Relaxed structures from a DFT study of Hg on Si's site in SiO2 (P3221)

They can include metastable forms, forms that only their symmetry keeps from distorting, and reference structures, such as a clean host or a free molecule. Many lattices were held, and may come from another functional. Learned potentials proposed many of the starting structures, and made any amorphous part.

A supercell with the defect (1 Hg, 96 O and 47 Si atoms, charge +1, net moment 1 μB), relaxed in HSE06:
144
Lattice="-12.2981 4.2602 0 -2.4596 -12.7805 0 7.3788 4.2602 10.8321" pbc="T T T"
Si -6.102 -1.954 -0.001
Si -1.172 -1.983 0.028
Si -8.397 -6.305 0.052
O -11.322 -6.265 0.368
O -2.155 -6.054 0.478
O -4.604 -10.362 0.633
O -6.894 -6.044 0.572
O -4.643 -1.753 0.649
O -7.087 2.489 0.641
O -9.567 -1.724 0.701
O -12.018 2.539 0.666
O -12.049 -2.547 1.083
O -7.098 -2.492 1.148
O -9.553 1.735 1.141
O -4.519 -6.722 1.218
O -2.188 -2.468 1.186
O -4.623 1.751 1.152
O -2.147 -11.122 1.418
O -9.163 -6.85 1.381
Si -1.202 -6.492 1.717
Si -10.709 -6.66 1.815
Si -6.005 -6.525 1.833
Si -3.659 -2.272 1.818
Si -8.534 -2.248 1.829
Si -10.995 2.015 1.798
Si -6.077 2.001 1.8
Si -3.721 -10.834 1.884
O -11.389 -7.974 2.44
O -1.719 -7.886 2.356
O -4.168 -3.666 2.445
O 0.771 -3.626 2.432
O -6.506 -7.917 2.472
O -9.049 -3.638 2.454
O -6.595 0.631 2.463
O -1.848 0.604 2.509
O -10.875 -5.467 2.896
O -1.142 -5.357 2.852
O -5.976 3.132 2.943
O -3.532 -9.674 2.978
O -6.02 -5.407 2.997
O -3.635 -1.203 3.03
O -8.444 -1.145 3
O 1.406 -1.126 2.952
Si -7.487 -8.532 3.604
Si -2.593 -8.5 3.579
Si -9.991 -4.302 3.58
Si -5.083 -4.261 3.637
Si -0.179 -4.267 3.561
Si -7.516 0.009 3.63
Si -9.944 4.27 3.58
Si -2.72 -0.061 3.691
O -8.43 -7.396 4.245
O -3.521 -7.364 4.225
O -11.004 -3.209 4.193
O 1.433 1.191 4.173
O -6.004 -3.122 4.31
O -1.091 -3.14 4.255
O -8.465 1.141 4.277
O -3.65 1.062 4.363
O -1.621 -9.108 4.708
O 0.738 -4.957 4.69
O -9.068 -4.9 4.761
O -4.134 -4.881 4.787
O -1.713 -0.656 4.799
O -6.564 -0.596 4.787
O -4.126 3.601 4.782
O -9.073 3.656 4.791
Si 1.26 -6.332 5.336
Si -8.526 -6.276 5.398
Si -3.609 -6.268 5.411
Si -6.055 -1.974 5.445
Si -1.147 -2.029 5.422
Si -8.543 2.277 5.417
Si 1.338 2.283 5.362
Si -3.647 2.229 5.475
O -9.55 -1.859 5.922
O -7.073 -6.012 6.041
O 0.313 -1.763 6.05
O -7.082 2.536 6.046
O 2.783 2.508 6.03
O -2.162 -6.025 6.068
O -4.602 -1.751 6.105
O -2.181 2.435 6.097
O -4.624 -6.814 6.542
O 0.302 -6.786 6.547
O 0.31 1.78 6.501
O -2.132 -2.542 6.593
O 2.777 -2.484 6.607
O -7.078 -2.403 6.628
O -7.065 5.993 6.558
O -4.646 1.782 6.667
Si -8.587 -2.24 7.148
Si -6.077 -6.554 7.184
Si -1.14 -6.524 7.215
Si -3.575 -2.261 7.241
Si 1.309 -2.218 7.236
Si -1.115 1.985 7.223
Si 3.78 2.005 7.195
Si -6.115 2.064 7.237
O -4.17 4.869 7.844
O -1.654 -7.899 7.871
O -9.021 -3.584 7.902
O -4.106 -3.63 7.902
O 0.809 -3.599 7.892
O -1.557 0.6 7.923
O 3.246 0.646 7.873
O -6.703 0.693 7.903
O 3.595 -5.262 8.219
O -5.978 -5.434 8.348
O 3.867 3.139 8.336
O -1.039 -5.4 8.366
O -3.469 -1.133 8.393
O 1.367 -1.078 8.378
O -1.049 3.118 8.371
O -6.075 3.163 8.408
Si 4.371 -4.019 8.824
Si 2.318 -8.512 9.019
Si -5.043 -4.315 9.008
Si -0.116 -4.265 9.033
Si 2.267 0.089 9.028
Si -5.085 4.273 9.032
Si -0.146 4.279 9.024
Si -2.49 -0.041 9.07
O 3.549 -2.819 9.482
O -6.163 -3.23 9.606
O 1.317 1.25 9.607
O -1.104 5.425 9.632
O 1.349 -7.397 9.654
O -1.062 -3.159 9.718
O -3.467 1.076 9.719
O -5.994 5.405 9.716
O -4.123 3.605 10.142
O -4.146 -4.882 10.205
O 0.842 -4.891 10.177
O -1.586 -0.673 10.248
O 0.759 3.709 10.233
O 5.699 3.65 10.189
O 4.931 -4.628 10.292
O 3.157 -0.441 10.282
Si 1.298 -6.292 10.821
Si 3.689 -1.859 10.809
Hg -5.594 -1.094 10.788
Si -3.594 2.251 10.822
Si -1.162 6.506 10.829
